Simulation summary

Q: What does r2SCAN meta-GGA give for Ga substituting for Ge in Ca3PdAl3Ge2 in P31m (1 in 6)?
A: The unit-cell edge length a is 6.954 Å, the unit cell dimension c is 4.401 Å, the mean dopant–neighbour distance over the 9 closest atoms is 2.939 Å and the atomic volume change ΔΩ/Ω0 is 0.463 %.